The reaction O-SiH(NMe2)2* + H2O → O-SiH(NMe2)(OH)* + HNMe2 (co-reactant's ligand exchange; following O-H* + SiH(NMe2)3 → O-SiH(NMe2)2* + HNMe2; the grafted Si is bonded to one O of the surface) on amorphous SiO2 surface with an OH density of 4.1 nm⁻² (1.45 nm² supercell) was studied in transition-state theory on r²SCAN+rVV10 (remark: this method missed its lab check on barriers; a higher saddle may lie on the way; one patch of a glass that a learned potential made), where its log10 of the rate of crossing the barrier in s⁻¹ (from the gas at 1 Torr, per free site, 100 °C) equals 4.3, its log10 of the rate of crossing the barrier in s⁻¹ (from the gas at 1 Torr, per free site, 200 °C) equals 4.0, its log10 of the rate of crossing the barrier in s⁻¹ (from the gas at 1 Torr, per free site, 300 °C) equals 3.9, its log10 of the rate of crossing the barrier in s⁻¹ (from the gas at 1 Torr, per free site, 400 °C) equals 3.8, its log10 of the rate constant of crossing the barrier in s⁻¹ (from the adsorbed state, 100 °C) equals 8.2 and its log10 of the rate constant of crossing the barrier in s⁻¹ (from the adsorbed state, 200 °C) equals 9.3.
Within transition-state theory on RPBE//r²SCAN+rVV10, the etch step (*Si)2CF2 + HF(g) → (*Si)CHF2 + *SiF (HF breaking the C-Si back bond; once the site has reacted with 1 F2; C in place of the reacting Si atom) on Si(100)-(2×1), with one F on each dimer atom (1.18 nm² cell) (remark: r2SCAN+rVV10 missed its lab check on barriers) is found to have a log10 of the rate of crossing the barrier in s⁻¹ (from the gas at 1 Torr, per free site, 25 °C) of -31.9, a log10 of the rate of crossing the barrier in s⁻¹ (from the gas at 1 Torr, per free site, 250 °C) of -16.9 and a log10 of the rate of crossing the barrier in s⁻¹ (from the gas at 1 Torr, per free site, 600 °C) of -8.8.
The etch step (*Ge)(*Si)Si(OH)2 + H2O(g) → (*Si)Si(OH)3 + *GeH (H2O breaking the Si-Ge back bond; once the site has reacted with 1 H2O) on Si0.5Ge0.5(100)-(2×1):H (one H per dimer atom) (at the Si that starts bonded to O at 1.64, O at 1.65, Si at 2.36 and Ge at 2.40 Å, whose 2.40 Å bond breaks, 1.22 nm² cell) was studied in transition-state theory on HSE06-D3(BJ)//r²SCAN+rVV10 (remark: r2SCAN+rVV10 missed its lab check on barriers; one random arrangement of the alloy), where its log10 of the rate of crossing the barrier in s⁻¹ (from the gas at 1 Torr, per free site, 25 °C) equals -10.9, its log10 of the rate of crossing the barrier in s⁻¹ (from the gas at 1 Torr, per free site, 250 °C) equals -5.6, its log10 of the rate of crossing the barrier in s⁻¹ (from the gas at 1 Torr, per free site, 600 °C) equals -2.6, its log10 of the rate constant of crossing the barrier in s⁻¹ (from the adsorbed state, 25 °C) equals -7.6, its log10 of the rate constant of crossing the barrier in s⁻¹ (from the adsorbed state, 250 °C) equals 0.6 and its log10 of the rate constant of crossing the barrier in s⁻¹ (from the adsorbed state, 600 °C) equals 4.9.